{"compound": "ZrTi2PtN", "space_group": "P4/mmm", "method": "r2SCAN meta-GGA", "nearest neighbours (Ti–N) [Å]": 2.05, "nearest neighbours (Zr–N) [Å]": 2.20, "nearest neighbours (Zr–Pt) [Å]": 2.90}
{"compound": "RbMnUSe3", "space_group": "Cmcm", "method": "r2SCAN+rVV10", "nearest neighbours (Mn–Se) [Å]": 2.48, "nearest neighbours (U–Se) [Å]": 2.91, "nearest neighbours (Rb–Se) [Å]": 3.43}
{"compound": "LaIr5Si2", "space_group": "Immm", "method": "r2SCAN meta-GGA", "nearest neighbours (Ir–Si) [Å]": 2.33, "nearest neighbours (La–Si) [Å]": 3.18}
{"compound": "AgBi2TeO8", "space_group": "C2/m", "method": "r2SCAN meta-GGA", "nearest neighbours (Te–O) [Å]": 1.90, "nearest neighbours (Ag–O) [Å]": 2.03, "nearest neighbours (Bi–O) [Å]": 2.17}
{"compound": "K3La3HfS8", "space_group": "R-3m", "method": "r2SCAN+rVV10", "nearest neighbours (Hf–S) [Å]": 2.59, "nearest neighbours (La–S) [Å]": 2.86, "nearest neighbours (K–S) [Å]": 3.18}
{"compound": "NaBiCuBr5", "space_group": "C2/c", "method": "r2SCAN+rVV10", "nearest neighbours (Cu–Br) [Å]": 2.41, "nearest neighbours (Bi–Br) [Å]": 2.86, "nearest neighbours (Na–Br) [Å]": 2.92}
{"compound": "ordered Hf0.5Zr0.5NbSi", "space_group": "I4mm", "method": "r2SCAN meta-GGA", "nearest neighbours (Nb–Nb) [Å]": 2.70, "nearest neighbours (Nb–Si) [Å]": 2.74, "nearest neighbours (Zr–Si) [Å]": 2.76, "nearest neighbours (Hf–Si) [Å]": 2.77}
{"compound": "RaHgBr4", "space_group": "I41/amd", "method": "r2SCAN+rVV10", "nearest neighbours (Hg–Br) [Å]": 2.63, "nearest neighbours (Ra–Br) [Å]": 3.34}
{"compound": "NbCo2Ru", "space_group": "P4/mmm", "method": "r2SCAN meta-GGA", "nearest neighbours (Co–Ru) [Å]": 2.64, "nearest neighbours (Nb–Co) [Å]": 2.64}
{"compound": "BaIrBi2", "space_group": "Cmcm", "method": "r2SCAN+rVV10", "nearest neighbours (Ir–Bi) [Å]": 2.65, "nearest neighbours (Ba–Bi) [Å]": 3.66}
{"compound": "Cs2PuBr2Cl4", "space_group": "I4/mmm", "method": "r2SCAN+rVV10", "nearest neighbours (Pu–Cl) [Å]": 2.59, "nearest neighbours (Pu–Br) [Å]": 2.74, "nearest neighbours (Cs–Cl) [Å]": 3.75}
{"compound": "ZrCu4Au", "space_group": "F-43m", "method": "r2SCAN meta-GGA", "nearest neighbours (Cu–Cu) [Å]": 2.44, "nearest neighbours (Cu–Au) [Å]": 2.87, "nearest neighbours (Zr–Cu) [Å]": 2.87}
{"compound": "La2Au3Al4Sb", "space_group": "P-4m2", "method": "r2SCAN meta-GGA", "nearest neighbours (Au–Al) [Å]": 2.46, "nearest neighbours (Al–Sb) [Å]": 2.72, "nearest neighbours (La–Al) [Å]": 3.41}
{"compound": "Ni3Cu", "space_group": "P63/mmc", "method": "r2SCAN meta-GGA", "nearest neighbours (Ni–Ni) [Å]": 2.45, "nearest neighbours (Ni–Cu) [Å]": 2.47}
{"compound": "Pd2InGa2", "space_group": "P-3m1", "method": "r2SCAN meta-GGA", "nearest neighbours (Pd–Ga) [Å]": 2.49, "nearest neighbours (Pd–In) [Å]": 2.70}
{"compound": "Sc6GaAl2", "space_group": "P42/mnm", "method": "r2SCAN meta-GGA", "nearest neighbours (Sc–Ga) [Å]": 2.83, "nearest neighbours (Sc–Al) [Å]": 2.93}
{"compound": "ordered ZnSn0.5Ge0.5N2", "space_group": "Pmn21", "method": "r2SCAN meta-GGA", "nearest neighbours (Ge–N) [Å]": 1.86, "nearest neighbours (Zn–N) [Å]": 2.03, "nearest neighbours (Sn–N) [Å]": 2.06}
{"compound": "La4GePTe2", "space_group": "P2/m", "method": "r2SCAN+rVV10", "nearest neighbours (La–P) [Å]": 3.03, "nearest neighbours (La–Ge) [Å]": 3.04, "nearest neighbours (La–Te) [Å]": 3.28}
{"compound": "Ti12AlSn3", "space_group": "Pmmm", "method": "r2SCAN meta-GGA", "nearest neighbours (Ti–Ti) [Å]": 2.47, "nearest neighbours (Ti–Al) [Å]": 2.85, "nearest neighbours (Ti–Sn) [Å]": 2.91}
{"compound": "TlNiFe2Cl8", "space_group": "Cm", "method": "r2SCAN+U+rVV10", "nearest neighbours (Fe–Cl) [Å]": 2.18, "nearest neighbours (Ni–Cl) [Å]": 2.34, "nearest neighbours (Tl–Cl) [Å]": 3.07}
{"compound": "Ni3Rh2Pt6", "space_group": "P-1", "method": "r2SCAN meta-GGA", "nearest neighbours (Ni–Pt) [Å]": 2.63, "nearest neighbours (Ni–Rh) [Å]": 2.66, "nearest neighbours (Rh–Pt) [Å]": 2.67}
{"compound": "Zr6C2N", "space_group": "P42/mnm", "method": "r2SCAN meta-GGA", "nearest neighbours (Zr–N) [Å]": 2.28, "nearest neighbours (Zr–C) [Å]": 2.31}
{"compound": "CuPdPtSe4", "space_group": "Imma", "method": "r2SCAN meta-GGA", "nearest neighbours (Cu–Se) [Å]": 2.38, "nearest neighbours (Pt–Se) [Å]": 2.52, "nearest neighbours (Pd–Se) [Å]": 2.53}
{"compound": "Rb2PtClF3", "space_group": "Amm2", "method": "r2SCAN meta-GGA", "nearest neighbours (Pt–F) [Å]": 1.99, "nearest neighbours (Pt–Cl) [Å]": 2.27, "nearest neighbours (Rb–F) [Å]": 2.85}
{"compound": "Ca2CuGa7", "space_group": "P4mm", "method": "r2SCAN meta-GGA", "nearest neighbours (Cu–Ga) [Å]": 2.40, "nearest neighbours (Ga–Ga) [Å]": 2.47, "nearest neighbours (Ca–Ga) [Å]": 3.16}
{"compound": "Eu2Cu(SO4)2(OH)4", "space_group": "P21/c", "method": "r2SCAN+U", "nearest neighbours (H–O) [Å]": 0.97, "nearest neighbours (S–O) [Å]": 1.45, "nearest neighbours (Cu–O) [Å]": 1.93, "nearest neighbours (Eu–O) [Å]": 2.40}
{"compound": "Rb3GeSe3", "space_group": "C2/m", "method": "r2SCAN+rVV10", "nearest neighbours (Ge–Se) [Å]": 2.37, "nearest neighbours (Rb–Se) [Å]": 3.38}
{"compound": "UCdBi2", "space_group": "P4/mmm", "method": "r2SCAN+rVV10", "nearest neighbours (Cd–Bi) [Å]": 3.29, "nearest neighbours (U–Bi) [Å]": 3.29}
{"compound": "ordered Sc7Hf0.5Zr0.5", "space_group": "Amm2", "method": "r2SCAN meta-GGA", "nearest neighbours (Sc–Hf) [Å]": 3.18, "nearest neighbours (Sc–Zr) [Å]": 3.18, "nearest neighbours (Sc–Sc) [Å]": 3.19}
{"compound": "La6Co2Ge", "space_group": "Immm", "method": "r2SCAN meta-GGA", "nearest neighbours (La–Co) [Å]": 2.45, "nearest neighbours (Co–Ge) [Å]": 2.78, "nearest neighbours (La–Ge) [Å]": 3.10}
{"compound": "Cs2PbBr2F2", "space_group": "I4/mmm", "method": "r2SCAN+rVV10", "nearest neighbours (Pb–F) [Å]": 2.46, "nearest neighbours (Pb–Br) [Å]": 3.02, "nearest neighbours (Cs–F) [Å]": 3.29}
{"compound": "Tl2BaBe2F8", "space_group": "R-3m", "method": "r2SCAN+rVV10", "nearest neighbours (Be–F) [Å]": 1.55, "nearest neighbours (Ba–F) [Å]": 2.65, "nearest neighbours (Tl–F) [Å]": 2.79}